First-principles data

According to r2SCAN, an added P atom in a-Ir₄₅Ta₅₅ (relaxed from the largest voids, mean over sites) (remark: a learned potential made the glass) has a Bader charge of P (at rest) of -0.77 e, a Bader volume of P (at rest) of 14.0 Å³, a magnetic moment of P (at rest) of 0 μB and a distance from P to its nearest atom (at rest) of 2.32 Å.